Relaxed structures from a DFT study of an adatom of Cl on free-standing monolayer 2H-WTe2

They can include metastable forms and reference structures, such as a clean host or a free molecule. Learned potentials proposed many of the starting structures, and made any amorphous part.

A slab (ClTe72W36, charge -1), relaxed in rev-vdW-DF2:
109
Lattice="21.2486 0 0 -10.6243 18.4018 0 0 0 20" pbc="T T F"
Te 3.539 2.037 6.936
Te 7.082 2.039 6.939
Te 10.625 2.039 6.939
Te 14.168 2.038 6.936
Te 1.763 5.114 6.935
Te 5.308 5.109 6.936
Te 8.853 5.108 6.937
Te 12.399 5.109 6.936
Te 15.944 5.114 6.935
Te -3.537 8.176 6.946
Te -0.005 8.176 6.946
Te 3.537 8.181 6.94
Te 7.08 8.18 6.936
Te 10.627 8.179 6.936
Te 14.17 8.18 6.94
Te -5.31 11.248 6.946
Te -1.771 11.246 6.949
Te 1.768 11.248 6.946
Te 5.308 11.249 6.939
Te 8.853 11.249 6.937
Te 12.399 11.248 6.94
Te -7.084 14.318 6.947
Te -3.542 14.313 6.949
Te 0 14.313 6.949
Te 3.542 14.318 6.947
Te 7.078 14.318 6.936
Te 10.629 14.317 6.936
Te -5.318 17.377 6.947
Te -1.771 17.376 6.947
Te 1.776 17.377 6.946
Te -0.011 2.038 6.95
Te 17.719 2.038 6.95
Te -1.771 5.095 6.958
Te -8.869 17.388 6.959
Te 5.327 17.388 6.958
Te 8.854 17.393 6.951
W 1.768 3.067 8.74
W 5.31 3.064 8.75
W 12.397 3.064 8.749
W 15.939 3.066 8.741
W 3.538 6.134 8.749
W 7.082 6.133 8.749
W 10.625 6.133 8.749
W 14.169 6.133 8.749
W 8.853 9.201 8.749
W 7.081 12.271 8.75
W 8.854 15.337 8.741
W 3.54 0 8.762
W 14.167 0 8.761
W 17.722 0.009 8.784
W 21.233 0.009 8.784
W 19.478 3.049 8.783
W 8.853 3.064 8.752
W -3.541 6.134 8.761
W 0 6.134 8.761
W -5.309 9.201 8.758
W -1.771 9.202 8.763
W 1.767 9.202 8.758
W 5.31 9.202 8.752
W 12.397 9.202 8.752
W -7.082 12.27 8.758
W -3.541 12.269 8.763
W -0.001 12.269 8.763
W 3.54 12.27 8.758
W 10.626 12.271 8.75
W -8.855 15.335 8.762
W -5.312 15.335 8.763
W -1.771 15.334 8.763
W 1.77 15.335 8.763
W 5.313 15.336 8.761
W -3.544 18.4 8.758
W 0.002 18.4 8.758
Te 3.532 2.05 10.567
Te 7.079 2.046 10.568
Te 10.628 2.046 10.568
Te 14.175 2.05 10.567
Te 0.01 2.051 10.61
Te 17.697 2.051 10.609
Te -1.77 5.105 10.583
Te 1.77 5.102 10.567
Te 5.309 5.11 10.562
Te 8.853 5.112 10.563
Te 12.398 5.11 10.562
Te 15.937 5.101 10.567
Te -3.542 8.175 10.576
Te 0 8.176 10.576
Te 3.541 8.175 10.567
Te 7.083 8.178 10.564
Te 10.624 8.178 10.564
Te 14.166 8.175 10.567
Te -5.314 11.244 10.574
Te -1.771 11.245 10.578
Te 1.772 11.245 10.574
Te 5.315 11.247 10.568
Te 8.853 11.248 10.562
Te 12.392 11.247 10.568
Te -7.087 14.314 10.576
Te -3.542 14.313 10.579
Te 0.001 14.314 10.579
Te 3.545 14.314 10.576
Te 7.092 14.318 10.567
Te 10.615 14.318 10.568
Te -8.861 17.383 10.584
Te -5.316 17.382 10.577
Te -1.771 17.382 10.574
Te 1.774 17.382 10.576
Te 5.319 17.383 10.584
Te 8.854 17.368 10.61
Cl 19.487 1.023 13.065
